DFT results

BaO9Sr2Y4 (R3, No. 146) / GAM (remark: doubtful: it includes the strain energy of another functional's geometry) / formation energy -2.81 eV/atom
Mo3PdSe8 (R-3, No. 148) / DFT-HSE06 / formation energy -0.33 eV/atom
MoTaWZr (P4mm, No. 99) / PET-OMat-S (machine-learned potential) / formation energy 0.00 eV/atom
chalcopyrite GeSb2Zn / rev-vdW-DF2 / formation energy 0.01 eV/atom
Ge4Mn3Ti5 (C2/m, No. 12) / mBEEF (remark: doubtful: it includes the strain energy of another functional's geometry) / formation energy -0.51 eV/atom
CaNi2Si (P63/mmc, No. 194) / PET-OMat-S (machine-learned potential) / formation energy -0.54 eV/atom
AlN4ScY2 (Pmmm, No. 47) / DFT-PBEsol / formation energy -1.51 eV/atom
CaGa2In (Cmcm, No. 63) / DFT-HSE06 (remark: doubtful: it includes the strain energy of another functional's geometry) / formation energy -0.35 eV/atom
La4AlPt3Ge4 (C2) / DFT-PBEsol / formation energy -0.99 eV/atom
Ta3Ru (Cmcm) / PET-MAD-S 1.6 (machine-learned potential) / formation energy -0.22 eV/atom
PbSSeSn (C2/m, No. 12) / MACE-MPA-0 (machine-learned potential) / formation energy -0.49 eV/atom
K2CaZnSTe2 (Cm) / DFT-PBEsol / formation energy -1.10 eV/atom
LaYTl2Te3S (Pm) / DFT-PBEsol / formation energy -1.15 eV/atom
CaCu2Se2 (P-3m1, No. 164) / SevenNet-0 (machine-learned potential) / formation energy -0.84 eV/atom
AsMg2PSr (P3m1, No. 156) / WC / formation energy -0.99 eV/atom
MoNi2Ru (I-4m2, No. 119) / AM05 / formation energy -0.04 eV/atom
AlMoO4 (Cmmm, No. 65) / DFT-PBEsol / formation energy -2.43 eV/atom
In5AlP4Sb2 (P3m1) / DFT-r2SCAN / formation energy -0.30 eV/atom
BrCs2I3Sn (I4mm, No. 107) / SevenNet-0 (machine-learned potential) / formation energy -1.31 eV/atom
Ti2CSb (R-3m) / LAK / formation energy -0.61 eV/atom
Bi2InS3Sc6 (C2/m, No. 12) / DFT-HSE06 / formation energy -1.31 eV/atom
CNTa2Ti2 (P3m1, No. 156) / DFT-HSE06 / formation energy -1.00 eV/atom
Al2Br4ClI (P1, No. 1) / optB88-vdW (remark: doubtful: it includes the strain energy of another functional's geometry) / formation energy -1.42 eV/atom
L21 AlNi2V / SevenNet-0 (machine-learned potential) / formation energy -0.40 eV/atom